Computed values

When SrPt2Au3 (space group P6/mmm, hexagonal) is calculated with DFT (PBEsol), the compression modulus is 137 GPa. When δ′-dititanium nitride (space group I4_1/amd, tetragonal) (+1% biaxial strain parallel to (001)) is calculated with AM05, the electronic density of states near the Fermi level (within about 0.2 eV) is 0.446 states/eV per atom.